Computed values

LaFe2SbO6 [No. 155]
functional: PBE
remark: not the ground state
near-E_F spin polarization: -55.67 %
maximum local spin moment: 2.869 μ_B